Calculated properties

We ran PET-MAD-S 1.6 (machine-learned potential) on Al3BN2As2 (Cm) and found that its shear modulus (Hill average) is 69.40 GPa, its Young's modulus (Hill average) is 176.1 GPa, its Poisson's ratio (Hill average) is 0.269, its longitudinal speed of sound in a polycrystal is 7.399 km/s, its transverse speed of sound in a polycrystal is 4.162 km/s and its elastic Debye temperature is 572.5 K.

When ordered Ge<sub>0.4</sub>Sn<sub>0.6</sub> (R3m) is calculated with PET-MAD-S 1.6 (machine-learned potential), the shear modulus (Hill average) is 21.09 GPa, the Young's modulus (Hill average) is 55.07 GPa, the elastic constant C11 is 77.99 GPa, the elastic constant C12 is 34.21 GPa, the elastic constant C13 is 28.36 GPa and the elastic constant C33 is 87.87 GPa.

We ran PET-OMat-S (machine-learned potential) on ZnHfSb (P4/nmm) and found that its shear modulus (Hill average) is 34.67 GPa, its Young's modulus (Hill average) is 90.61 GPa, its elastic constant C11 is 97.16 GPa, its elastic constant C12 is 62.53 GPa, its elastic constant C13 is 56.81 GPa and its elastic constant C33 is 175.4 GPa.

We ran Stillinger-Weber (force field) on ordered Cd<sub>0.75</sub>Hg<sub>0.25</sub>S<sub>0.75</sub>Te<sub>0.25</sub> (Pmm2) and found that its shear modulus (Hill average) is 29.19 GPa, its Young's modulus (Hill average) is 74.67 GPa, its Poisson's ratio (Hill average) is 0.279, its longitudinal speed of sound in a polycrystal is 4.023 km/s, its transverse speed of sound in a polycrystal is 2.227 km/s and its elastic Debye temperature is 246.7 K.

We ran PET-OMAD-S (machine-learned potential) on Zr<sub>4</sub>Mo (I4/m) and found that its shear modulus (Hill average) is 27.56 GPa, its Young's modulus (Hill average) is 75.08 GPa, its elastic constant C11 is 117.0 GPa, its elastic constant C12 is 73.05 GPa, its elastic constant C13 is 73.61 GPa and its elastic constant C33 is 145.7 GPa.

When HfSc<sub>3</sub>Pd<sub>2</sub>Au<sub>6</sub> (I4mm) is calculated with PET-OMat-S (machine-learned potential), the shear modulus (Hill average) is 47.53 GPa, the Young's modulus (Hill average) is 126.7 GPa, the highest zone-centre vibration of the computed cell is 229.9 cm⁻¹, the energy of mixing from Sc2PdAu3 and Hf2PdAu3 in the P4mm structure is 2.280 meV/atom, the Poisson's ratio (Hill average) is 0.333 and the longitudinal speed of sound in a polycrystal is 3.831 km/s.

When ordered In<sub>0.8</sub>Ga<sub>0.2</sub>Sb (I-4) is calculated with DFT-PBEsol, the shear modulus (Hill average) is 22.21 GPa, the Young's modulus (Hill average) is 57.09 GPa, the elastic constant C11 is 69.24 GPa, the elastic constant C12 is 29.21 GPa, the elastic constant C13 is 34.33 GPa and the elastic constant C33 is 64.57 GPa.

We ran MACE-MPA-0 (machine-learned potential) on YMn2SiP (I4mm) and found that its shear modulus (Hill average) is 75.11 GPa, its Young's modulus (Hill average) is 187.1 GPa, its elastic constant C11 is 217.8 GPa, its elastic constant C12 is 83.52 GPa, its elastic constant C13 is 81.78 GPa and its elastic constant C33 is 178.2 GPa.

We ran PET-OMAD-S+D3(BJ) (machine-learned potential) on BaMgSnSe<sub>4</sub> (P4/nbm) and found that its shear modulus (Hill average) is 13.48 GPa, its Young's modulus (Hill average) is 34.55 GPa, its elastic constant C11 is 51.46 GPa, its elastic constant C12 is 13.27 GPa, its elastic constant C13 is 11.78 GPa and its elastic constant C33 is 61.45 GPa.

We ran PET-OMAD-S+D3(BJ) (machine-learned potential) on ScSbSe<sub>3</sub> (P2<sub>1</sub>/m) and found that its shear modulus (Hill average) is 21.14 GPa, its Young's modulus (Hill average) is 54.66 GPa, its Poisson's ratio (Hill average) is 0.293, its longitudinal speed of sound in a polycrystal is 3.617 km/s, its transverse speed of sound in a polycrystal is 1.958 km/s and its elastic Debye temperature is 224.6 K.

When Mg3Cd3S4Se2 (P4mm) is calculated with PET-OMat-S (machine-learned potential), the shear modulus (Hill average) is 36.97 GPa, the Young's modulus (Hill average) is 93.34 GPa, the elastic constant C11 is 115.6 GPa, the elastic constant C12 is 40.01 GPa, the elastic constant C13 is 40.60 GPa and the elastic constant C33 is 116.0 GPa.

When CsY<sub>2</sub>TlTe<sub>4</sub> (P-6m2) is calculated with MACE-MPA-0 (machine-learned potential), the shear modulus (Hill average) is 14.80 GPa, the Young's modulus (Hill average) is 37.63 GPa, the elastic constant C11 is 46.27 GPa, the elastic constant C12 is 17.54 GPa, the elastic constant C13 is 17.04 GPa and the elastic constant C33 is 51.46 GPa.

We ran DFT-PBEsol on MgCu<sub>2</sub>SnTe<sub>3</sub>Se (Cm) and found that its shear modulus (Hill average) is 18.37 GPa, its Young's modulus (Hill average) is 49.25 GPa, its Poisson's ratio (Hill average) is 0.340, its longitudinal speed of sound in a polycrystal is 3.726 km/s, its transverse speed of sound in a polycrystal is 1.833 km/s and its elastic Debye temperature is 202.3 K.

We ran PET-OMAD-S+D3(BJ) (machine-learned potential) on ScSiSe<sub>3</sub> (R-3) and found that its shear modulus (Hill average) is 26.70 GPa, its Young's modulus (Hill average) is 66.15 GPa, its elastic constant C11 is 110.3 GPa, its elastic constant C12 is 25.30 GPa, its elastic constant C13 is 19.14 GPa and its elastic constant C33 is 54.67 GPa.

We ran PET-OMAD-S (machine-learned potential) on Al<sub>2</sub>SbBi (I-42d) and found that its shear modulus (Hill average) is 26.16 GPa, its Young's modulus (Hill average) is 66.02 GPa, its elastic constant C11 is 69.21 GPa, its elastic constant C12 is 34.05 GPa, its elastic constant C13 is 34.52 GPa and its elastic constant C33 is 71.02 GPa.

When Zn3Hg3SeTe5 (Pmm2) is calculated with Stillinger-Weber (force field), the shear modulus (Hill average) is 17.51 GPa, the Young's modulus (Hill average) is 46.92 GPa, the Poisson's ratio (Hill average) is 0.340, the longitudinal speed of sound in a polycrystal is 3.209 km/s, the transverse speed of sound in a polycrystal is 1.582 km/s and the elastic Debye temperature is 170.3 K.

When Ag<sub>2</sub>CuSbSe<sub>4</sub> (I-4) is calculated with PET-MAD-S 1.6 (machine-learned potential), the shear modulus (Hill average) is 12.09 GPa, the Young's modulus (Hill average) is 33.64 GPa, the elastic constant C11 is 62.85 GPa, the elastic constant C12 is 48.65 GPa, the elastic constant C13 is 45.95 GPa and the elastic constant C33 is 57.85 GPa.

When Li<sub>4</sub>AuNI<sub>2</sub> (Immm) is calculated with PET-MAD-S 1.6 (machine-learned potential), the shear modulus (Hill average) is 14.87 GPa, the Young's modulus (Hill average) is 38.13 GPa, the Poisson's ratio (Hill average) is 0.282, the longitudinal speed of sound in a polycrystal is 3.200 km/s, the transverse speed of sound in a polycrystal is 1.762 km/s and the elastic Debye temperature is 210.8 K.

When Ga<sub>2</sub>Al<sub>4</sub>P<sub>3</sub>As<sub>3</sub> (P3m1) is calculated with GFN1-xTB (tight binding), the shear modulus (Hill average) is 33.31 GPa, the Young's modulus (Hill average) is 85.65 GPa, the elastic constant C11 is 116.7 GPa, the elastic constant C12 is 50.04 GPa, the elastic constant C13 is 32.66 GPa and the elastic constant C33 is 135.4 GPa.

When Na2MgZrTe4 (P2/m) is calculated with SevenNet-l3i5 (machine-learned potential), the shear modulus (Hill average) is 13.84 GPa, the Young's modulus (Hill average) is 36.09 GPa, the Poisson's ratio (Hill average) is 0.304, the longitudinal speed of sound in a polycrystal is 3.221 km/s, the transverse speed of sound in a polycrystal is 1.710 km/s and the elastic Debye temperature is 184.2 K.

When Ti3NbCu2Al6 (R3m) is calculated with PET-OMat-S (machine-learned potential), the shear modulus (Hill average) is 92.69 GPa, the Young's modulus (Hill average) is 222.4 GPa, the highest zone-centre vibration of the computed cell is 514.8 cm⁻¹, the energy of mixing from Nb2CuAl3 and Ti2CuAl3 in the R-3m structure is -3.297 meV/atom, the Poisson's ratio (Hill average) is 0.200 and the longitudinal speed of sound in a polycrystal is 7.215 km/s.

We ran MACE-MPA-0+D3(BJ) (machine-learned potential) on Bi4SOSe2Cl4 (Cm) (remark: doubtful: it relaxed to a cell whose proportions differ from the given one's by over 8%) and found that its shear modulus (Hill average) is 10.14 GPa, its Young's modulus (Hill average) is 26.97 GPa, its highest zone-centre vibration of the computed cell is 426.5 cm⁻¹, its energy of mixing from Bi2SSeCl2 and Bi2OSeCl2 in the P3m1 structure is 7.619 meV/atom and its Poisson's ratio (Hill average) is 0.330.

We ran PET-OMat-S (machine-learned potential) on HfTiGeSi3 (C2) and found that its shear modulus (Hill average) is 88.54 GPa, its Young's modulus (Hill average) is 215.9 GPa, its Poisson's ratio (Hill average) is 0.219, its longitudinal speed of sound in a polycrystal is 6.045 km/s, its transverse speed of sound in a polycrystal is 3.625 km/s and its elastic Debye temperature is 476.4 K.

When TaNb2W3 (Amm2) is calculated with PET-OMAD-S (machine-learned potential), the shear modulus (Hill average) is 71.50 GPa, the Young's modulus (Hill average) is 193.4 GPa, the Poisson's ratio (Hill average) is 0.352, the longitudinal speed of sound in a polycrystal is 4.520 km/s, the transverse speed of sound in a polycrystal is 2.159 km/s and the elastic Debye temperature is 283.6 K.